Computed values

Crystal & Space group & Case & Method & Remark & Result \\
\hline
Ru2O5 & C2/c & C substituting for O (site 3 of 3), 1 in 20 & r2SCAN+D3(BJ) & - & D(E) averaged from about 0.4 eV below to about 0.4 eV above E_F 0.566 states/eV per atom \\
hexagonal Ru4Ir & P-6m2, No. 187 & palladium at the ruthenium position (site 1 of 5), 4.17% Pd & MS-PBEl & - & D(E) averaged from about 0.4 eV below to about 0.4 eV above E_F 0.823 states/eV per atom \\
Ti3Pd5 & P4/mmm & In substituting for Ti (next to 9 Pd and 5 Ti), 16.7% In & LAK & - & D(E) averaged from about 0.4 eV below to about 0.4 eV above E_F 0.599 states/eV per atom \\
orthorhombic Pd6AuCu2Sn3 & Pmmm, No. 47 & - & rev-vdW-DF2 & - & D(E) averaged from about 0.4 eV below to about 0.4 eV above E_F 0.448 states/eV per atom \\
TaNbCo8Al2 & P3m1 & neutral Al vacancy (next to 3 Al, 12 Co and 1 Ta), 36-atom cell & r2SCAN meta-GGA & - & D(E) averaged from about 0.4 eV below to about 0.4 eV above E_F 0.952 states/eV per atom; degree of spin polarisation around E_F -36.04 %; net μ_spin per cell 38.02 μB; largest on-site spin moment 1.845 μB \\
rhombohedral Pt6Ga8Ge & R-3, No. 148 & iron at the platinum position, 1 in 12 & DFT (PBEsol) & - & D(E) averaged from about 0.4 eV below to about 0.4 eV above E_F 0.260 states/eV per atom \\
tetragonal Cu5Al4 & I4/mmm, No. 139 & nickel at the copper position (next to 4 Al and 8 Cu), 1 in 15 & HSE12 & - & D(E) averaged from about 0.4 eV below to about 0.4 eV above E_F 0.186 states/eV per atom \\
VPt3Te8 & P-3m1 & neutral Pt vacancy (site 2 of 2), 36-atom cell & r2SCAN+D3(BJ) & - & D(E) averaged from about 0.4 eV below to about 0.4 eV above E_F 0.579 states/eV per atom; degree of spin polarisation around E_F 32.65 %; net μ_spin per cell 5.064 μB; largest on-site spin moment 2.083 μB \\
rhombohedral In2BiTe & R-3m, No. 166 & neutral bismuth-on-indium antisite defect, 28-atom cell & DFT (PBEsol) & doubtful & D(E) averaged from about 0.4 eV below to about 0.4 eV above E_F 0.408 states/eV per atom \\
Ti5TaIr2 & P-4m2 & neutral Ti vacancy (site 2 of 2), 32-atom cell & HSE06 hybrid DFT & - & D(E) averaged from about 0.4 eV below to about 0.4 eV above E_F 0.793 states/eV per atom \\
trigonal Mg3Pd4Al2 & P-3m1, No. 164 & neutral magnesium vacancy defect (8-fold site), 36-atom cell & AM05 & - & D(E) averaged from about 0.4 eV below to about 0.4 eV above E_F 0.393 states/eV per atom \\
Nb2Mn3Pd & P63/mmc & - & DFT-LDA & - & D(E) averaged from about 0.4 eV below to about 0.4 eV above E_F 1.011 states/eV per atom \\
hexagonal Pt2Si3 & P6_3/mmc, No. 194 & iron at the silicon position (6-fold site), 16.7% Fe & DFT-LDA & - & D(E) averaged from about 0.4 eV below to about 0.4 eV above E_F 0.446 states/eV per atom; degree of spin polarisation around E_F -9.96 %; net μ_spin per cell 2.852 μB; largest on-site spin moment 2.770 μB \\
tetragonal TaAg4 & I4/m, No. 87 & - & DFT (PBEsol) & - & D(E) averaged from about 0.4 eV below to about 0.4 eV above E_F 0.695 states/eV per atom; Voigt–Reuss–Hill shear modulus 39.47 GPa; VRH Young's modulus 108.8 GPa; elastic tensor component C11 187.7 GPa; elastic tensor component C12 124.0 GPa; elastic tensor component C13 135.4 GPa \\
cubic Ag3AsO4 (silver arsenate) & P-43n, No. 218 & mercury at the silver position, 8.33% Hg & HSE06 hybrid DFT & - & D(E) averaged from about 0.4 eV below to about 0.4 eV above E_F 0.061 states/eV per atom \\
tetragonal Ta2Si (ditantalum silicide) & I4/mcm, No. 140 & lutetium at the tantalum position, 1 in 16 & HISS & - & D(E) averaged from about 0.4 eV below to about 0.4 eV above E_F 0.404 states/eV per atom \\